Simulation summary

[r2SCAN+rVV10] silicon (111) surface with one OH bonded to every outermost atom, Cl atom (in Cl3Zr; bonded to Zr; one of 3 alike) of reacted ZrCl4 (split into Cl3Zr (on O) and Cl (with no bond to the surface)), areal coverage of 0.87 per square nanometer (remark: an idealized termination; other products may be lower): Cl–Zr bond length = 2.34 angstrom, height above the topmost non-hydrogen atom of the adsorbate-free surface = 2.6 angstrom
[r2SCAN+rVV10] Ge(100)-(2×1) with every dimer capped by one OH and one H, the OH groups aligned on one side of the row, Cl atom (in Cl3Zr; bonded to Zr; one of 3 alike) of the adsorbed product of the step O-H* + ZrCl4 → O-ZrCl3* + HCl, areal coverage of 0.78 per square nanometer (remark: the product may have lower forms): Cl–Zr bond length = 2.44 angstrom, height above the topmost non-hydrogen atom of the adsorbate-free surface = -0.2 angstrom